* NiTiSrAs₂(100) slab [I-4m2], 5.9 Å thick film: HSE (remark: doubtful: it includes the strain energy of another functional's geometry) specific surface energy 1.24 J/m2
* MgCd4Se2Te3 [Cm], (010) surface, 4.5 Å film: HISS theoretical bandgap 3.22 eV
* ScSe₂, 2D form: r2SCAN+D3(BJ) electron affinity χ 4.42 eV
* Al₂AuTi [P4/mmm]: GGA-PBEsol density of states N(E) averaged over approximately EF ± 0.4 eV 0.477 states/eV per atom, G_Hill 72.64 GPa, polycrystalline Young's modulus (Hill) 185.0 GPa, elastic constant C11 222.5 GPa, elastic constant C12 100.4 GPa, elastic constant C13 94.01 GPa
* Co₃RhRu₃(11-20) slab [R3m], 5.2 Å thick film: GGA-PBEsol vacuum work function 4.61 eV
* GaMnLa₃Se₇ [P6₃], chlorine-on-selenium substitution (site 2 of 3), 1 in every 28 substituted: SOGGA (remark: not the ground state) total spin moment per cell 19 μ_B, highest spin magnetic moment among all atomic sites 4.159 μ_B
* ordered Cd₀.₆Hg₀.₄Se(11-20) slab [R3m], 6.5 Å thick film: HSE theoretical bandgap 1.87 eV
* CrBaSeO₆ [C2], neutral copper in an interstitial position, periodic cell with 27 atoms: r²SCAN (remark: doubtful) largest displacement of a host atom 0.258 Å
* Au₃Ni₈Sc [R3m], neutral antisite scandium on the gold sublattice (next to 3 Au, 12 Ni and 1 Sc), 36-atom simulation cell, with respect to the elemental phases: r²SCAN (remark: doubtful: it includes the strain energy of another functional's geometry) defect formation energy -2.39 eV
* monoclinic NbAlO₄: DFT-LDA theoretical bandgap 3.45 eV
* SnPtTi₆ [Pm-3], neutral vacancy on the platinum sublattice, periodic cell with 32 atoms: rev-vdW-DF2 density of states N(E) averaged over approximately EF ± 0.4 eV 1.278 states/eV per atom
* ordered Sn₀.₅Ge₀.₅Te [C2], thallium-on-tin substitution (site 2 of 3), 1 in every 9 substituted: SG4 (remark: doubtful: it includes the strain energy of another functional's geometry) substitution energy -0.14 eV
* CoPt5 [P-62m]: MEAM (force field) G_Hill 78.00 GPa, polycrystalline Young's modulus (Hill) 213.2 GPa, elastic constant C11 384.3 GPa, elastic constant C12 222.8 GPa, elastic constant C13 196.5 GPa, elastic constant C33 397.9 GPa
* Rb2VCl3F [Immm], (100) surface, 4.2 Å film: HISS (remark: not the ground state) VBM depth below vacuum 5.38 eV
* Sn₃Co₂Y₃(010) slab [C2/m], 4.3 Å thick film: GGA-PBEsol density of states N(E) averaged over approximately EF ± 0.2 eV 0.832 states/eV per atom
* ordered Ta₀.₅Nb₀.₅Se₄(100) slab [P422], 17.6 Å thick film: GGA-PBEsol specific surface energy 0.14 J/m2